Computed values

| Formula | Symmetry | Case | Method | Result |
|---|---|---|---|---|
| monoclinic Ca3YZr2N6 | C2/m | - | r²SCAN | elastic constant C44 88.6 GPa; elastic constant C55 89.6 GPa; elastic constant C66 110 GPa; elastic constant C15 -2.8 GPa; elastic constant C25 2.9 GPa; elastic constant C35 -0.1 GPa |
| tetragonal Fe6IrGe | P4/mmm | 193Ir Mössbauer spectrum | r²SCAN | Ir isomer shift relative to Ir metal 0.82 mm/s |